Crystal & System & Theory & Remark & Result \\
\hline
Si in place of one N atom 2.4 Å below the N-terminated ε-TaN(10-11) surface & - & BEEF-vdW on rescaled rev-vdW-DF2 geometries & the same calculation in rev-vdW-DF2 missed its lab check on pure metals & substitution energy (Si taken from solid Si, N returned to gaseous NH3 minus 3/2 H2) 4.86 eV; segregation energy (from the like site 4.8 Å deep, negative if this site is favored) -0.45 eV \\
single Ag dopant replacing a host atom 4.6 Å under the Pt(111) surface & - & rev-vdW-DF2 & this method missed its lab check on pure metals & substitution energy (Ag taken from solid Ag, Pt returned to solid Pt) 0.11 eV \\
Ti substituting for one Al atom at a depth of 4.0 Å in Al-terminated Al₃Ti(110) & - & rev-vdW-DF2 & this method missed its lab check on pure metals & substitution energy (Ti taken from solid Ti, Al returned to solid Al) 0.29 eV \\
Ta_Mo in MoSi₂(101̄1) (hexagonal, Si termination, site depth 2.4 Å) & - & BEEF-vdW on rescaled rev-vdW-DF2 geometries & the same calculation in rev-vdW-DF2 missed its lab check on pure metals & substitution energy (Ta taken from solid Ta, Mo returned to solid Mo) 0.32 eV; segregation energy (from the like site 4.6 Å deep, negative if this site is favored) 0.20 eV \\
single Si dopant replacing a host atom 2.5 Å under the Mo(111) surface & - & r2SCAN+rVV10 on rescaled rev-vdW-DF2 geometries & the same calculation in rev-vdW-DF2 missed its lab check on pure metals; run without spin, though it may be magnetic & substitution energy (Si taken from solid Si, Mo returned to solid Mo) -0.07 eV; segregation energy (from the like site 5.2 Å deep, negative if this site is favored) 0.03 eV \\
Ge substituting for one Si atom at a depth of 1.5 Å in Si-terminated IrSi(011) & lattice parameters b < a < c & rev-vdW-DF2 & this method missed its lab check on pure metals & substitution energy (Ge taken from solid Ge, Si returned to solid Si) 0.79 eV; segregation energy (from the like site 4.5 Å deep, negative if this site is favored) -0.01 eV \\
B-doped Nb(110) (one substitutional B in the topmost layer) & relaxed B position: off-site & BEEF-vdW on rescaled rev-vdW-DF2 geometries & the same calculation in rev-vdW-DF2 missed its lab check on pure metals & substitution energy (B taken from gaseous BH3 minus 3/2 H2, Nb returned to solid Nb) -0.36 eV; segregation energy (from the like site 4.6 Å deep, negative if this site is favored) -0.80 eV \\
Br in place of one Al atom in the top plane of the Al/Ru-terminated RuAl(110) surface & Br relaxes off the site & BEEF-vdW on rescaled rev-vdW-DF2 geometries & the same calculation in rev-vdW-DF2 missed its lab check on pure metals & substitution energy (Br taken from gaseous HBr minus ½ H2, Al returned to solid Al) 1.12 eV; segregation energy (from the like site 4.2 Å deep, negative if this site is favored) -3.60 eV \\
Ru substituting for one Si atom at a depth of 4.2 Å in Si-terminated TaSi₂(101̄2) & - & BEEF-vdW on rescaled rev-vdW-DF2 geometries & the same calculation in rev-vdW-DF2 missed its lab check on pure metals & substitution energy (Ru taken from solid Ru, Si returned to solid Si) 1.63 eV \\
Al substituting for one Si atom at a depth of 6.1 Å in Si-terminated CoSi₂(111) & - & r2SCAN+rVV10 on rescaled rev-vdW-DF2 geometries & the same calculation in rev-vdW-DF2 missed its lab check on pure metals; the thin clean slab is slightly more stable with its upper planes slid & substitution energy (Al taken from solid Al, Si returned to solid Si) 0.25 eV \\
Mg_Ni defect 0.5 Å beneath the Ni/Si-terminated (111) surface of NiSi & lattice parameters b < a < c & BEEF-vdW on rescaled rev-vdW-DF2 geometries & the same calculation in rev-vdW-DF2 missed its lab check on pure metals; a host atom moved far off its site & substitution energy (Mg taken from solid Mg, Ni returned to ferromagnetic solid Ni) 0.32 eV; segregation energy (from the like site 4.0 Å deep, negative if this site is favored) -2.09 eV \\
fluorine substituted for one ruthenium atom 4.2 Å beneath the CsCl-type RuSi(110) surface terminated by both ruthenium and silicon & F relaxes off the site & rev-vdW-DF2 & this method missed its lab check on pure metals & substitution energy (F taken from gaseous HF minus ½ H2, Ru returned to solid Ru) 3.94 eV \\